Calculated properties

* LaSbS2F2 (space group Pmn21), +1.5% biaxial strain in the (001) plane: hybrid DFT (HSE06) computed smallest direct gap 2.486 eV